Calculated properties

Sn4Zn3IrBa2 in P-4m2, No. 115 by r2SCAN -> reflectance dip wavelength 420 nm, reflectivity at the dip 44 %
YAsSe in I4/mmm, No. 139 by r2SCAN -> mean Bader atomic volume of yttrium 14.7 Å³, mean Bader atomic volume of arsenic 23.7 Å³, mean Bader atomic volume of selenium 28.6 Å³
AlMnTi in Amm2, No. 38 by r2SCAN -> total magnetic moment per atom 0.21 μB/atom
InPtBa2O6 in Fm-3m, No. 225 by r2SCAN -> E_form -1.93 eV atom⁻¹